Zr<sub>2</sub>HfSe<sub>2</sub>Te<sub>4</sub> (Cm, no. 8), ultrathin sheet, layer number N = 1
functional: HSE03
computed lowest direct band-gap energy E<sub>dir</sub>: 0.328 eV

ordered ZnS<sub>0.25</sub>Se<sub>0.5</sub>Te<sub>0.25</sub> (I-4, no. 82), neutral selenium-on-sulfur antisite, supercell of 32 atoms
functional: r²SCAN
mean outward relaxation of the nearest neighbours around the defect: 0.087 Å
displacement d<sub>max</sub> of the most displaced host atom: 0.088 Å

TlBaSb (P6<sub>3</sub>mc, no. 186), (10-10)-oriented surface, film thickness 12.6 Å
functional: PBEsol
CBM depth below vacuum: 2.9 eV

beryllium diphosphide (P2<sub>1</sub>/c, no. 14)
functional: r²SCAN
lattice parameter a: 8.194 Å
cell parameter along the b axis: 6.888 Å
length of lattice vector c: 7.084 Å